First-principles data

Formula, Space group, Functional, Formation energy from the elements [eV per atom], measured
vanadium sulfide VS₂, "R3̄m, rhombohedral", r2SCAN+rVV10, -1.03, -
SnBiP, C2/m, r2SCAN+rVV10, 0.06, -
C4H2O3, P212121, r2SCAN+rVV10, -0.53, -
CuMoO4, P2/c, r2SCAN+U, -1.54, CuMoO4 (P-1): formation enthalpy -225 kcal/mol (298 K)
La-Pd-Ag compound LaPd₂Ag₃, "P6/mmm, hexagonal", r2SCAN, -0.42, -
Ti-Ni-Pd compound Ti₃NiPd₂, "Cmmm, orthorhombic", r2SCAN, -0.46, -
SrGeOS2, P212121, r2SCAN, -1.73, -
sodium niobium sulfide Na₂NbS₃, "P1̄, triclinic", r2SCAN, -1.32, -